DFT results

Within r2SCAN, substitutional Ti on the Ru site at the [001](110) unstable stacking fault in cubic RuAl (No. 221) (remark: this method probably overstates the magnetism) is found to have a Bader charge of Ti at the site nearest the fault plane of 1.24 e, a nearest-neighbour distance of Ti at the site closest to the fault plane of 2.583 angstrom, a QTAIM charge of Ti at a site remote from the fault of 1.26 e and a distance between Ti and its closest neighboring atom, far from the fault of 2.726 angstrom.